When monoclinic MgPb4Se5(100) surface in C2/m (12.2 Å thick film) is calculated with PET-OMAD-S (machine-learned potential), the surface energy is 0.42 J m⁻².
We ran MACE-MPA-0 (machine-learned potential) on monoclinic Zr2IrZn(010) surface in P2_1/m (8.6 Å thick film) and found that its surface energy is 1.64 J m⁻².
When monoclinic Ga3Al2P2Sb3(010) surface in Cm (8.3 Å thick film) is calculated with r²SCAN, the surface energy is 0.66 J m⁻².
We ran HSE on cubic PdIn2(111) surface in Fm-3m (18.3 Å thick film) (remark: doubtful: it includes the strain energy of another functional's geometry) and found that its surface energy is 0.80 J m⁻².
When tetragonal TaRhAl2(110) surface in P4/mmm (8.3 Å thick film) is calculated with HSEsol (remark: doubtful: it includes the strain energy of another functional's geometry), the surface energy is 2.34 J m⁻².
We ran GGA-PBEsol on hexagonal iridium(0001) surface in P6_3/mmc (6.6 Å thick film) and found that its surface energy is 2.73 J m⁻².
We ran vdW-DF3-opt2 on rhombohedral CsPtF6(11-20) surface in R-3m (12.0 Å thick film) (remark: doubtful: it includes the strain energy of another functional's geometry) and found that its surface energy is 0.16 J m⁻².
We ran GGA-PBEsol on tetragonal Ba2ThS6(100) surface in P4_2/nmc (8.2 Å thick film) and found that its surface energy is 0.52 J m⁻².
We ran HISS on tetragonal CaCo4In6(001) surface in I-42m (14.3 Å thick film) (remark: doubtful: it includes the strain energy of another functional's geometry) and found that its surface energy is 0.98 J m⁻².
When the (11-20) surface of SrCaNI in R-3m (5.8 Å film) is calculated with r²SCAN, the surface energy is 0.66 J m⁻².
We ran PET-OMat-S+D3(BJ) (machine-learned potential) on orthorhombic CaMgGe(001) surface in Pnma (4.1 Å thick film) and found that its surface energy is 0.94 J m⁻².
We ran PET-OMat-S (machine-learned potential) on orthorhombic Pd2Al(100) surface in Pnma (5.4 Å thick film) and found that its surface energy is 1.52 J m⁻².